LDA gives SiGe5N8 (Pm) (remark: doubtful: it includes the strain energy of another functional's geometry) an E_form of -0.63 eV atom⁻¹.
PBE+D3 gives GaCaGeH (P3m1) (remark: doubtful: it includes the strain energy of another functional's geometry) an E_form of -0.49 eV atom⁻¹.